{"compound": "Hf6TaNbC8", "space_group": "C2/m", "system": "-4.5% biaxial strain in the (001) plane, other dimensions held", "method": "r2SCAN", "mean distance to the nearest neighbour [Å]": 2.204, "shortest distance from Hf to its first shell of neighbours [Å]": 2.215, "longest distance from Hf to its first shell of neighbours [Å]": 2.269}
{"compound": "cubic PtFe", "space_group": "Pm-3m", "system": "lattice parameters set to NiFe values", "method": "PBEsol", "mean distance to the nearest neighbour [Å]": 2.431, "mean distance from the Pt site to its 8 nearest neighbours [Å]": 2.431}
{"compound": "orthorhombic Co₃Cu₃Sn₂", "space_group": "Amm2", "system": "-4.5% biaxial strain in (001), no Poisson relaxation", "method": "PBEsol", "mean distance to the nearest neighbour [Å]": 2.460, "shortest distance from Sn to its first shell of neighbours [Å]": 2.533, "longest distance from Sn to its first shell of neighbours [Å]": 2.659}
{"compound": "orthorhombic ScPb₂TaO₆", "space_group": "Pmm2", "system": "+1% biaxial strain in (001), no Poisson relaxation", "method": "PBEsol", "mean distance to the nearest neighbour [Å]": 2.056, "shortest distance from Sc to its first shell of neighbours [Å]": 1.992, "longest distance from Sc to its first shell of neighbours [Å]": 2.175}
{"compound": "K6TaNbSe16", "space_group": "C2", "system": "+2% biaxial strain in the (001) plane, other dimensions held", "method": "PBE", "mean distance to the nearest neighbour [Å]": 2.664, "shortest distance from Nb to its first shell of neighbours [Å]": 2.666, "longest distance from Nb to its first shell of neighbours [Å]": 2.687}
{"compound": "tetragonal perovskite PTO", "system": "+2% biaxial strain in (001), no Poisson relaxation", "method": "PBEsol", "mean distance to the nearest neighbour [Å]": 2.008, "shortest distance from Pb to its first shell of neighbours [Å]": 2.506, "longest distance from Pb to its first shell of neighbours [Å]": 2.848}
{"compound": "CuSnO₂", "system": "isolated sheet, uniaxial Δa/a0 = +1%, with a the shortest lattice vector", "method": "PBEsol", "mean distance to the nearest neighbour [Å]": 1.998, "height between the outermost atoms [Å]": 1.512, "shortest distance from O to its first shell of neighbours [Å]": 1.912, "longest distance from O to its first shell of neighbours [Å]": 1.935}
{"compound": "trigonal Cd₂AsBr", "space_group": "P3m1", "system": "lattice parameters set to Cd₂AsI values", "method": "PBE+D3(BJ)", "mean distance to the nearest neighbour [Å]": 2.663, "mean distance from the Br site to its 3 nearest neighbours [Å]": 2.926}